Relaxed structures from a DFT study of Ge on Hf's site near the interface of monoclinic HfO2(001) on amorphous SiO2

They can include metastable forms and reference structures, such as a clean host or a free molecule. Learned potentials proposed many of the starting structures, and made any amorphous part.

A periodic cell (GeHf49O178Si39, charge +2), relaxed in r2SCAN:
267
Lattice="11.4649 0 0 0.1224 11.5557 0 0 0 26.6217" pbc="T T T"
O 0.535 3.994 0.042
O 1.027 6.525 0.036
O 10.5 1.811 0.062
O 8.093 8.793 0.106
O 3.44 11.195 0.068
O 5.865 4.409 0.251
Ge 4.626 5.806 0.366
O 5.856 6.992 0.448
O 2.797 2.183 0.523
O 9.626 5.313 0.539
O 0.653 9.15 0.468
O 7.456 0.227 0.607
Hf 5.686 11.34 0.663
O 3.34 8.293 1.111
Hf 10 9.103 1.089
Hf 0.763 2.201 1.22
Hf 7.684 4.564 1.173
Hf 9.105 0.836 1.378
Hf 4.639 3.018 1.457
O 3.753 4.936 1.634
Hf 0.179 5.546 1.593
Hf 2.344 10.054 1.582
O 8.246 2.756 1.661
Hf 6.876 8.033 1.725
O 1.144 0.283 1.762
O 5.899 9.748 1.914
O 10.602 7.351 1.954
O 5.444 1.373 2.39
O 10.105 10.702 2.391
O 0.936 3.738 2.536
O 7.754 6.126 2.458
O 3.282 8.361 2.585
O 10.78 1.75 2.72
O 6.276 3.994 2.746
O 8.613 8.672 2.746
O 3.821 10.933 2.795
O 1.589 6.231 2.892
O 3.497 2.855 3.184
O 10.325 5.108 3.226
O 8.143 0.597 3.259
O 1.179 9.711 3.265
O 5.845 7.549 3.407
Hf 0.2 0.023 3.676
Hf 7.131 2.311 3.704
Hf 2.573 4.653 3.743
Hf 9.495 6.94 3.725
Hf 4.858 9.377 3.773
Hf 3.951 1.033 4.064
Hf 8.652 10.335 4.138
Hf 10.85 3.36 4.165
Hf 6.295 5.67 4.182
Hf 1.701 7.901 4.157
O 1.923 0.784 4.402
O 8.841 3.051 4.472
O 4.309 5.356 4.469
O 6.655 10.018 4.474
O 11.196 7.538 4.582
O 5.862 1.339 5.031
O 10.537 10.573 5.043
O 1.312 3.663 5.1
O 8.21 5.936 5.103
O 3.618 8.277 5.089
O 11.149 1.487 5.333
O 6.591 3.798 5.359
O 2.066 6.089 5.431
O 8.939 8.402 5.375
O 4.381 10.752 5.353
O 3.581 2.063 5.886
O 1.337 8.958 5.926
O 8.266 11.328 5.92
O 10.489 4.38 5.957
O 5.941 6.626 6.003
Hf 1.579 1.744 6.314
Hf 6.269 10.967 6.34
Hf 8.471 4.064 6.362
Hf 3.923 6.355 6.394
Hf 10.82 8.621 6.381
Hf 9.9 0.432 6.739
Hf 5.309 2.76 6.735
Hf 3.084 9.656 6.748
Hf 0.758 5.069 6.825
Hf 7.69 7.353 6.802
O 2.13 11.45 7.031
O 8.96 2.245 7.123
O 4.375 4.549 7.144
O 6.715 9.135 7.103
O 11.309 6.861 7.244
O 10.87 10.277 7.646
O 6.198 1.052 7.657
O 1.643 3.348 7.712
O 3.996 7.961 7.733
O 8.566 5.652 7.759
O 4.768 10.519 7.933
O 0.09 1.287 7.95
O 7.003 3.626 7.986
O 2.44 5.913 8.048
O 9.337 8.192 8.035
O 8.811 0.083 8.516
O 4.262 2.432 8.53
O 2.003 9.302 8.504
O 11.148 4.708 8.627
O 6.645 7.028 8.662
Hf 7.901 1.879 8.923
Hf 1.081 11.114 8.9
Hf 3.317 4.213 9.003
Hf 5.653 8.809 8.959
Hf 10.218 6.518 9.098
Hf 4.687 0.6 9.306
Hf 0.152 2.894 9.399
Hf 9.369 9.831 9.383
Hf 7.088 5.209 9.458
Hf 2.481 7.556 9.478
O 2.693 0.258 9.669
O 7.379 9.528 9.729
O 9.628 2.439 9.864
O 5.087 4.882 9.868
O 0.522 7.092 9.932
O 11.256 10.132 10.207
O 6.583 0.843 10.253
O 2.022 3.178 10.31
O 8.962 5.375 10.396
O 4.424 7.735 10.379
O 7.325 3.294 10.539
O 5.125 10.235 10.516
O 0.451 0.995 10.554
O 2.829 5.606 10.65
O 9.684 7.923 10.727
O 4.307 1.621 11.075
O 2.106 8.834 11.113
O 8.962 10.955 11.138
O 11.248 3.86 11.267
O 6.711 6.113 11.511
Hf 2.302 1.212 11.555
Hf 9.207 3.617 11.611
Hf 7.051 10.459 11.619
Hf 4.703 5.908 11.657
Hf 0.11 8.242 11.735
Hf 6.123 2.191 11.813
Hf 3.855 9.463 11.916
Hf 10.748 11.533 11.853
Hf 1.55 4.59 12.061
O 3.019 11.138 12.347
Hf 8.403 7.027 12.405
O 7.516 8.757 12.377
O 5.003 3.853 12.499
O 1.463 6.871 12.588
O 10.989 9.825 12.715
O 9.635 1.657 12.795
O 7.21 0.663 12.882
O 2.539 2.887 12.864
O 4.013 7.691 12.995
O 7.604 3.066 13.057
O 9.344 4.934 13.096
O 5.452 10.505 13.089
O 0.701 0.655 13.153
O 10.478 7.063 13.174
O 3.281 5.381 13.291
O 4.778 1.589 13.616
Si 3.997 3.099 13.57
Si 2.718 6.878 13.61
Si 8.249 1.698 13.66
O 0.464 4.772 13.668
Si 10.577 5.578 13.956
Si 5.035 0.038 14.259
O 1.604 9.824 14.268
O 8.078 6.926 14.37
Si 0.845 11.295 14.484
O 3.899 3.522 15.079
O 2.311 7.406 15.082
O 3.93 11.014 15.091
O 10.796 11.034 15.055
O 8.214 1.662 15.279
O 6.151 0.23 15.396
Si 1.604 8.797 15.544
O 8.952 9.128 15.54
O 10.395 5.384 15.551
O 1.541 0.42 15.725
Si 8.23 7.675 15.778
O 11.514 8.633 15.93
Si 10.349 9.778 15.998
Si 6.905 1.367 16.249
Si 2.912 11.116 16.328
O 6.012 2.72 16.439
O 6.764 7.857 16.407
Si 4.627 3.575 16.511
O 2.428 9.598 16.701
O 4.825 5.146 16.811
O 9.043 6.92 16.992
Si 10.259 5.861 17.09
O 3.551 2.963 17.54
O 10.248 10.32 17.5
O 3.448 0.311 17.584
O 0.169 6.568 17.574
O 7.229 0.764 17.711
O 4.583 7.703 17.677
Si 6.094 8.311 17.787
Si 4.22 6.139 17.945
O 6.324 9.897 17.884
O 2.64 5.961 18.101
O 10.022 4.691 18.233
Si 3.107 1.679 18.395
O 1.534 1.678 18.726
Si 7.056 11.067 18.727
Si 1.23 6.349 18.764
Si 10.085 10.562 19.073
O 6.696 7.675 19.173
O 4.971 5.673 19.305
O 8.49 10.661 19.384
O 10.767 0.344 19.473
O 1.388 7.696 19.629
O 4.009 1.723 19.721
Si 10.74 4.364 19.683
O 0.684 5.163 19.719
Si 0.405 1.446 19.867
O 10.778 9.348 19.907
O 5.985 11.378 19.897
O 11.038 2.815 19.992
Si 6.182 6.426 20.052
O 7.406 5.42 20.325
Si 0.761 8.895 20.478
O 1.844 10.112 20.465
Si 4.845 0.767 20.706
O 9.834 4.843 20.948
O 1.198 0.983 21.237
Si 8.361 4.978 21.546
O 5.558 6.83 21.514
O 5.844 1.686 21.577
Si 2.224 11.222 21.594
O 3.827 11.528 21.58
O 5.258 4.189 22.015
O 0.583 8.449 22.042
O 7.781 3.568 22.169
Si 6.278 2.985 22.392
Si 5.084 5.702 22.562
O 8.324 6.149 22.706
O 1.764 10.569 23.047
O 3.575 5.838 23.079
Si 0.796 9.294 23.395
O 6.085 2.504 23.95
O 6.015 5.829 23.901
Si 7.42 6.598 23.973
O 10.823 9.76 23.978
O 7.18 8.164 24.233
O 10.156 0.67 24.298
O 11.364 2.919 24.372
O 1.68 4.801 24.362
Si 3.218 5.162 24.498
O 8.319 10.406 24.521
O 3.589 1.335 24.627
O 1.337 8.328 24.612
O 10.652 5.374 24.726
Si 9.855 10.742 24.794
Si 4.814 2.397 24.911
O 4.056 3.827 24.905
Si 0.353 4.308 25.062
Si 11.131 1.565 25.173
O 8.172 6.082 25.339
Si 7.351 9.37 25.304
O 1.137 0.973 25.658
O 3.589 6.202 25.678
Si 9.724 6.155 25.764
O 5.998 10.099 25.761
O 10.384 7.692 25.879
Si 2.753 0.979 25.971
Si 0.638 7.916 26.008
O 5.276 1.858 26.404
O 10.043 10.739 26.418

A periodic cell (GeHf49O178Si39, charge +2), relaxed in r2SCAN:
267
Lattice="11.4649 0 0 0.1224 11.5557 0 0 0 26.6217" pbc="T T T"
O 10.516 1.797 0.1
O 0.509 4.003 0.065
O 1.036 6.543 0.081
O 8.085 8.74 0.09
O 6.227 4.128 0.3
O 0.747 9.165 0.428
O 2.796 2.222 0.52
O 9.651 5.355 0.498
O 7.502 0.298 0.564
O 5.633 6.913 0.593
Ge 3.994 6.396 0.702
Hf 5.741 11.409 0.729
Hf 9.976 9.073 1.097
Hf 0.8 2.218 1.219
Hf 7.799 4.502 1.277
Hf 9.14 0.815 1.42
Hf 4.786 3.148 1.364
Hf 2.34 10.156 1.434
O 3.684 4.937 1.617
Hf 0.139 5.529 1.606
O 3.077 7.684 1.664
Hf 6.825 8.018 1.678
O 3.962 8.841 1.742
O 1.2 0.28 1.773
O 8.374 2.704 1.831
O 10.637 7.364 1.98
O 6.175 9.883 2.008
O 5.538 1.473 2.358
O 10.175 10.659 2.403
O 0.916 3.73 2.55
O 7.743 6.207 2.461
O 8.612 8.665 2.737
O 3.923 11.043 2.702
O 10.85 1.691 2.757
O 6.328 4.027 2.822
O 1.549 6.18 2.94
O 3.557 2.891 3.158
O 10.257 5.073 3.191
O 1.415 9.646 3.205
O 8.155 0.546 3.275
O 5.803 7.582 3.395
Hf 7.16 2.3 3.718
Hf 9.455 6.938 3.719
Hf 4.907 9.45 3.721
Hf 0.375 11.542 3.695
Hf 2.583 4.605 3.75
Hf 3.986 1.096 4.018
Hf 8.659 10.307 4.143
Hf 10.849 3.337 4.174
Hf 6.293 5.704 4.168
Hf 1.644 7.849 4.194
O 1.961 0.778 4.39
O 8.868 3.002 4.536
O 4.306 5.368 4.46
O 6.667 9.988 4.534
O 11.165 7.515 4.61
O 3.581 8.296 4.922
O 5.871 1.325 5.03
O 10.569 10.534 5.033
O 1.311 3.64 5.103
O 8.204 5.928 5.103
O 11.178 1.453 5.337
O 4.385 10.757 5.331
O 6.605 3.796 5.386
O 8.927 8.393 5.381
O 2.067 6.078 5.456
O 3.593 2.089 5.873
O 10.498 4.393 5.947
O 1.325 8.934 5.93
O 8.287 11.316 5.928
O 5.937 6.647 5.994
Hf 1.602 1.741 6.315
Hf 6.27 10.97 6.346
Hf 8.475 4.058 6.377
Hf 3.931 6.34 6.385
Hf 10.797 8.615 6.402
Hf 9.906 0.431 6.746
Hf 5.321 2.762 6.736
Hf 3.088 9.66 6.694
Hf 0.755 5.064 6.838
Hf 7.678 7.353 6.811
O 2.133 11.439 7.016
O 6.73 9.143 7.127
O 8.986 2.249 7.153
O 4.388 4.556 7.152
O 11.313 6.86 7.262
O 10.87 10.276 7.648
O 6.208 1.058 7.662
O 1.647 3.348 7.714
O 4.003 7.98 7.661
O 8.565 5.66 7.765
O 4.762 10.527 7.919
O 0.106 1.281 7.956
O 7.013 3.625 8.001
O 9.335 8.192 8.041
O 2.45 5.914 8.059
O 8.813 0.081 8.523
O 4.259 2.432 8.525
O 2.019 9.302 8.484
O 11.14 4.701 8.631
O 6.627 7.024 8.66
Hf 7.905 1.878 8.936
Hf 1.088 11.103 8.898
Hf 3.317 4.214 9.01
Hf 5.646 8.816 8.95
Hf 10.213 6.514 9.107
Hf 4.687 0.604 9.304
Hf 0.15 2.886 9.404
Hf 9.361 9.832 9.391
Hf 7.084 5.211 9.466
Hf 2.467 7.563 9.465
O 2.694 0.261 9.664
O 7.371 9.521 9.74
O 9.631 2.426 9.885
O 5.085 4.874 9.877
O 0.519 7.089 9.939
O 11.253 10.132 10.204
O 6.58 0.844 10.259
O 2.018 3.178 10.31
O 8.959 5.372 10.4
O 4.405 7.737 10.351
O 7.326 3.294 10.549
O 5.119 10.239 10.511
O 0.453 0.991 10.555
O 2.825 5.603 10.657
O 9.679 7.924 10.728
O 4.304 1.629 11.071
O 2.096 8.842 11.104
O 8.957 10.956 11.142
O 11.246 3.86 11.272
O 6.703 6.122 11.509
Hf 2.299 1.218 11.553
Hf 9.205 3.617 11.62
Hf 7.044 10.462 11.624
Hf 4.694 5.908 11.659
Hf 0.103 8.248 11.736
Hf 6.119 2.194 11.818
Hf 3.845 9.469 11.905
Hf 10.744 11.541 11.852
Hf 1.544 4.594 12.064
O 3.013 11.142 12.344
Hf 8.393 7.032 12.411
O 7.515 8.765 12.387
O 4.998 3.859 12.506
O 1.457 6.882 12.591
O 10.987 9.833 12.713
O 9.629 1.66 12.803
O 7.204 0.666 12.886
O 2.533 2.892 12.862
O 4.009 7.695 12.98
O 0.696 0.665 13.15
O 7.599 3.069 13.064
O 9.338 4.943 13.097
O 5.442 10.511 13.088
O 10.468 7.074 13.178
O 3.276 5.389 13.297
O 4.771 1.594 13.613
Si 3.989 3.103 13.572
Si 2.715 6.889 13.608
Si 8.242 1.701 13.667
O 0.458 4.783 13.671
Si 10.57 5.588 13.956
Si 5.027 0.044 14.26
O 1.6 9.838 14.267
O 8.055 6.928 14.371
Si 0.837 11.307 14.481
O 10.786 11.042 15.047
O 3.877 3.514 15.082
O 2.315 7.425 15.08
O 3.919 11.028 15.092
O 8.204 1.67 15.286
O 6.141 0.241 15.397
O 10.383 5.398 15.548
Si 1.601 8.813 15.542
O 8.948 9.126 15.531
O 1.528 0.435 15.724
Si 8.208 7.683 15.777
O 11.51 8.643 15.923
Si 10.341 9.784 15.989
Si 6.891 1.38 16.252
Si 2.9 11.134 16.328
O 5.998 2.734 16.435
O 6.744 7.89 16.401
Si 4.612 3.587 16.51
O 2.416 9.616 16.703
O 4.805 5.164 16.79
O 9.005 6.914 16.991
Si 10.231 5.868 17.087
O 3.542 2.985 17.55
O 10.235 10.332 17.488
O 3.435 0.333 17.583
O 0.125 6.595 17.581
O 4.55 7.724 17.642
O 7.211 0.782 17.716
Si 6.056 8.339 17.776
Si 4.186 6.161 17.914
O 6.287 9.926 17.879
O 2.603 5.98 18.054
O 10.008 4.682 18.213
Si 3.094 1.698 18.399
O 1.519 1.695 18.727
Si 1.206 6.361 18.749
Si 7.037 11.082 18.728
Si 10.07 10.572 19.061
O 6.637 7.709 19.172
O 4.919 5.701 19.284
O 8.474 10.664 19.37
O 10.75 0.356 19.462
O 1.381 7.702 19.62
O 3.995 1.735 19.725
Si 10.722 4.37 19.668
O 0.668 5.167 19.7
Si 0.388 1.456 19.866
O 10.769 9.358 19.889
O 5.979 11.396 19.909
O 11.02 2.825 19.998
Si 6.123 6.452 20.041
O 7.357 5.452 20.291
Si 0.75 8.904 20.463
O 1.834 10.12 20.456
Si 4.833 0.785 20.713
O 9.8 4.87 20.909
O 1.179 0.986 21.233
Si 8.328 5.026 21.506
O 5.491 6.845 21.502
O 5.827 1.711 21.582
Si 2.211 11.228 21.588
O 3.813 11.539 21.58
O 5.202 4.211 22
O 0.563 8.455 22.024
O 7.744 3.624 22.143
Si 6.248 3.029 22.377
Si 5.058 5.719 22.572
O 8.311 6.223 22.637
O 1.752 10.568 23.039
O 3.579 5.857 23.167
Si 0.78 9.293 23.378
O 6.069 2.575 23.94
O 6.042 5.835 23.865
Si 7.42 6.646 23.925
O 10.812 9.761 23.97
O 7.115 8.201 24.213
O 10.146 0.666 24.33
O 11.285 2.95 24.4
O 1.763 4.678 24.439
O 8.31 10.408 24.548
O 3.539 1.52 24.57
Si 3.253 5.221 24.613
O 1.328 8.308 24.581
O 10.745 5.45 24.714
Si 9.851 10.732 24.81
Si 4.825 2.491 24.93
O 4.172 3.97 25.119
Si 0.368 4.311 25.075
Si 11.112 1.581 25.193
O 8.227 6.165 25.256
Si 7.327 9.374 25.313
O 1.139 1.026 25.649
Si 9.749 6.189 25.724
O 3.437 6.399 25.695
O 5.996 10.087 25.848
Si 2.77 1.073 25.927
O 10.413 7.725 25.896
Si 0.653 7.913 25.992
O 5.227 1.808 26.374
O 10.063 10.697 26.43
O 3.42 11.236 26.587

A periodic cell (GeHf49O178Si39, charge +2), relaxed in r2SCAN:
267
Lattice="11.4649 0 0 0.1224 11.5557 0 0 0 26.6217" pbc="T T T"
O 3.431 11.361 0.001
O 10.474 1.831 0.096
O 0.488 4.036 0.074
O 1.05 6.584 0.101
O 8.074 8.763 0.077
O 6.23 4.083 0.305
O 2.783 2.32 0.535
O 9.65 5.37 0.506
O 3.639 8.901 0.482
O 0.67 9.182 0.462
O 7.436 0.234 0.632
O 5.732 6.828 0.565
Ge 4.049 6.468 0.737
Hf 5.645 11.338 0.677
Hf 9.98 9.086 1.089
Hf 0.767 2.238 1.217
Hf 7.794 4.482 1.27
Hf 9.1 0.794 1.396
Hf 4.763 3.14 1.377
Hf 2.329 10.145 1.43
Hf 0.162 5.566 1.614
O 3.399 7.965 1.637
O 1.166 0.296 1.734
O 3.741 5.007 1.671
Hf 6.871 7.962 1.659
O 8.35 2.681 1.827
O 5.987 9.72 1.927
O 10.624 7.373 1.996
O 5.443 1.399 2.357
O 10.159 10.666 2.406
O 7.763 6.164 2.495
O 0.929 3.767 2.551
O 8.602 8.666 2.736
O 3.858 10.837 2.724
O 10.842 1.714 2.756
O 6.319 3.992 2.824
O 1.637 6.262 2.893
O 3.555 2.888 3.181
O 10.293 5.091 3.215
O 1.358 9.642 3.208
O 8.152 0.535 3.281
O 5.797 7.526 3.372
Hf 7.165 2.281 3.719
Hf 2.595 4.626 3.738
Hf 9.453 6.933 3.728
Hf 0.365 11.545 3.67
Hf 4.947 9.373 3.75
Hf 3.978 1.049 4.003
Hf 8.683 10.301 4.144
Hf 10.858 3.342 4.174
Hf 6.302 5.665 4.18
Hf 1.623 7.874 4.211
O 1.96 0.762 4.368
O 8.864 3.007 4.528
O 4.316 5.348 4.485
O 6.675 9.984 4.502
O 11.163 7.498 4.632
O 3.576 8.275 4.934
O 5.869 1.305 5.02
O 10.576 10.533 5.035
O 1.319 3.636 5.098
O 8.207 5.918 5.122
O 11.182 1.45 5.333
O 4.403 10.73 5.33
O 6.608 3.78 5.391
O 2.062 6.067 5.448
O 8.926 8.389 5.382
O 3.601 2.052 5.851
O 8.29 11.305 5.926
O 10.5 4.377 5.959
O 5.937 6.643 5.992
O 1.322 8.937 5.954
Hf 1.604 1.737 6.302
Hf 6.275 10.968 6.344
Hf 8.478 4.049 6.383
Hf 3.927 6.33 6.385
Hf 10.794 8.606 6.415
Hf 9.912 0.425 6.744
Hf 5.314 2.748 6.728
Hf 3.093 9.656 6.703
Hf 0.759 5.055 6.835
Hf 7.677 7.341 6.814
O 2.138 11.437 7.014
O 8.986 2.238 7.149
O 4.387 4.543 7.15
O 6.725 9.135 7.114
O 11.316 6.853 7.269
O 6.209 1.05 7.656
O 1.651 3.338 7.707
O 4.004 7.973 7.665
O 10.871 10.269 7.653
O 8.567 5.65 7.774
O 4.767 10.522 7.92
O 0.108 1.275 7.952
O 7.014 3.615 8.002
O 9.335 8.185 8.043
O 2.454 5.906 8.057
O 8.815 0.075 8.521
O 4.255 2.42 8.515
O 2.028 9.301 8.494
O 11.148 4.695 8.635
O 6.629 7.018 8.66
Hf 7.908 1.871 8.935
Hf 5.647 8.81 8.949
Hf 1.091 11.1 8.898
Hf 3.321 4.206 9.008
Hf 10.217 6.506 9.11
Hf 4.688 0.598 9.304
Hf 0.153 2.879 9.402
Hf 9.364 9.827 9.392
Hf 7.088 5.202 9.467
Hf 2.472 7.556 9.467
O 2.697 0.255 9.665
O 7.372 9.518 9.734
O 9.633 2.422 9.883
O 5.088 4.866 9.875
O 0.523 7.083 9.942
O 11.257 10.128 10.206
O 6.581 0.839 10.257
O 2.021 3.172 10.307
O 8.963 5.366 10.405
O 4.41 7.731 10.351
O 7.33 3.288 10.55
O 5.121 10.233 10.511
O 0.456 0.986 10.553
O 2.829 5.598 10.656
O 9.682 7.92 10.727
O 4.306 1.627 11.068
O 2.1 8.835 11.107
O 8.958 10.952 11.14
O 11.249 3.85 11.273
O 6.705 6.115 11.508
Hf 2.302 1.213 11.553
Hf 9.209 3.611 11.623
Hf 7.045 10.458 11.622
Hf 4.696 5.902 11.659
Hf 0.106 8.243 11.737
Hf 6.121 2.19 11.818
Hf 3.848 9.464 11.907
Hf 10.746 11.536 11.853
Hf 1.546 4.589 12.063
O 3.018 11.138 12.344
Hf 8.395 7.027 12.412
O 7.516 8.76 12.381
O 5.001 3.854 12.505
O 1.46 6.876 12.592
O 10.987 9.829 12.714
O 9.631 1.655 12.803
O 7.207 0.662 12.885
O 2.535 2.888 12.861
O 4.013 7.687 12.979
O 0.698 0.659 13.148
O 7.6 3.065 13.064
O 9.342 4.936 13.101
O 5.446 10.507 13.089
O 10.47 7.068 13.174
O 3.279 5.383 13.296
O 4.771 1.589 13.61
Si 3.991 3.099 13.571
Si 2.719 6.882 13.609
Si 8.244 1.697 13.668
O 0.461 4.777 13.67
Si 10.575 5.585 13.957
Si 5.029 0.04 14.26
O 1.604 9.834 14.264
O 8.053 6.926 14.371
Si 0.84 11.302 14.481
O 10.791 11.037 15.05
O 3.88 3.51 15.081
O 2.32 7.421 15.079
O 3.924 11.019 15.092
O 8.207 1.668 15.286
O 6.142 0.243 15.397
O 10.396 5.407 15.55
Si 1.604 8.808 15.54
O 8.95 9.121 15.528
O 1.534 0.433 15.72
Si 8.206 7.682 15.777
O 11.512 8.634 15.916
Si 10.344 9.776 15.989
Si 6.892 1.382 16.253
Si 2.903 11.131 16.328
O 6.001 2.737 16.436
O 6.744 7.895 16.403
Si 4.613 3.588 16.51
O 2.415 9.614 16.702
O 4.799 5.166 16.788
O 9 6.91 16.99
Si 10.233 5.872 17.089
O 3.543 2.985 17.548
O 10.239 10.316 17.49
O 3.439 0.332 17.579
O 0.116 6.609 17.596
O 4.548 7.727 17.64
O 7.213 0.783 17.716
Si 6.054 8.341 17.778
Si 4.18 6.165 17.913
O 6.286 9.928 17.884
O 2.596 5.99 18.052
O 10.012 4.677 18.205
Si 3.096 1.697 18.396
O 1.521 1.694 18.722
Si 7.039 11.084 18.731
Si 1.203 6.365 18.758
Si 10.074 10.567 19.063
O 6.629 7.711 19.176
O 4.91 5.703 19.283
O 8.477 10.664 19.37
O 10.755 0.351 19.454
O 1.381 7.698 19.641
O 3.998 1.737 19.721
Si 10.722 4.365 19.662
O 0.668 5.162 19.699
Si 0.391 1.454 19.86
O 10.771 9.357 19.899
O 5.985 11.404 19.913
O 11.02 2.821 19.991
Si 6.113 6.454 20.046
O 7.347 5.454 20.291
Si 0.752 8.906 20.478
O 1.838 10.12 20.464
Si 4.837 0.792 20.714
O 9.794 4.864 20.898
O 1.181 0.989 21.228
Si 8.326 5.027 21.499
O 5.48 6.847 21.506
O 5.823 1.724 21.584
Si 2.215 11.235 21.59
O 3.817 11.545 21.58
O 5.188 4.22 22.021
O 0.563 8.47 22.043
O 7.738 3.632 22.141
Si 6.242 3.039 22.384
Si 5.055 5.731 22.591
O 8.326 6.227 22.626
O 1.758 10.586 23.044
O 3.59 5.888 23.215
Si 0.789 9.313 23.393
O 6.078 2.581 23.946
O 6.061 5.845 23.865
Si 7.44 6.653 23.915
O 10.826 9.788 23.992
O 7.148 8.212 24.188
O 10.157 0.694 24.325
O 11.264 2.996 24.399
O 1.79 4.678 24.477
O 8.322 10.431 24.529
O 3.518 1.596 24.57
O 1.333 8.337 24.6
Si 3.273 5.244 24.662
O 10.771 5.494 24.718
Si 9.856 10.764 24.81
Si 4.839 2.517 24.942
O 4.214 4.005 25.148
Si 0.375 4.341 25.083
Si 11.094 1.63 25.197
O 8.239 6.169 25.249
Si 7.337 9.391 25.282
O 1.129 1.112 25.678
Si 9.756 6.204 25.731
O 3.434 6.41 25.756
O 5.996 10.118 25.763
Si 2.765 1.17 25.942
O 10.409 7.741 25.904
Si 0.654 7.945 26.006
O 5.214 1.801 26.378
O 10.032 10.74 26.438
